Formula & Space group & Case & Functional & Remark & Segregation energy (on the tighter site in the fault plane, negative if bound) [eV] \\
\hline
Ru & P63/mmc & Si on Ru's site at the coherent twin boundary on (10-11) & RPBE on r²SCAN geometries & not checked against measurements & -0.742 \\